| compound | space group | case | functional | result |
|---|---|---|---|---|
| chromium zinc nitride Cr₂ZnN | #160 | - | r2SCAN | max. atomic-sphere spin moment m_s 2.17 μ_B |
| barium neptunium sulfide BaNp₂S₄ | #63 | 237Np Mössbauer resonance | r2SCAN+rVV10 | neptunium isomer shift referenced to NpAl₂ 21 mm/s |
| ordered Ta₀.₇₅Nb₀.₂₅Mo | #123 | - | r2SCAN | elastic stiffness C11 338 GPa; elastic stiffness C12 214 GPa; elastic stiffness C13 160 GPa; elastic stiffness C33 394 GPa; elastic stiffness C44 60.8 GPa; elastic stiffness C66 118 GPa |
| ZnAl5 | P4/mmm | - | r2SCAN | resistivity–mean free path product along the worst axis 7.27 ×10⁻¹⁶ Ω m² |
| cesium potassium silver oxide CsK₂AgO₂ | #139 | - | HSE06 | calculated bandgap 2.78 eV |
| La-Zn compound LaZn₅ | #191 | - | r2SCAN | interband imaginary permittivity ε″ at 0.5 eV 65; interband imaginary permittivity ε″ at 0.75 eV 33; interband imaginary permittivity ε″ at 1 eV 32; interband imaginary permittivity ε″ at 1.25 eV 33; interband imaginary permittivity ε″ at 1.5 eV 33; interband imaginary permittivity ε″ at 2 eV 28 |
| C₅H₃Ag₂N₃O₅ | #14 | - | HSE06 | calculated bandgap 3.02 eV |
| AgAlBr₂Cl₂ | #1 | - | r2SCAN+rVV10 | ⟨V_Bader⟩(Ag) 24.0 Å³; ⟨V_Bader⟩(Al) 4.9 Å³; ⟨V_Bader⟩(Br) 38.4 Å³; ⟨V_Bader⟩(Cl) 33.5 Å³ |